Computed values

La4SnSe3 in I4/mmm, tetragonal, (1 0 0) slab, 12.3 Å thick layer | HISS | work function: 2.69 eV
CdHgSSe in Pmn21, neutral S vacancy, 32-atom cell, from the pure elements | DFT-PBEsol | defect formation energy: 1.74 eV
Ag2GaBO4 in I-4, tetragonal, (1 0 0) slab, 9.7 Å thick layer | hybrid DFT (HSE06) | mean distance to the nearest neighbour: 1.704 Å | distance between the film's outermost nuclei: 9.731 Å | shortest distance between two atoms: 1.433 Å
Ta2NbC3 in Cmcm, orthorhombic, (0 0 1) slab, 6.7 Å thick layer | DFT (r2SCAN) | work function: 3.47 eV
ScIn2Al2N5 in Cm, monoclinic | hybrid DFT (HSE06) | bulk modulus: 168 GPa
Co12Cu3Pd in P-6m2, hexagonal | EAM (force field) | elastic Debye temperature: 379.4 K
AsP5 in Cm, monoclinic, two-dimensional crystal, 1L | r2SCAN+D3(BJ) (remark: doubtful) | electron affinity: 4.13 eV
Ba2MgAu6Al in R-3m, rhombohedral, (11-20) slab, 10.3 Å thick layer | DFT (r2SCAN) | surface energy: 0.70 J/m²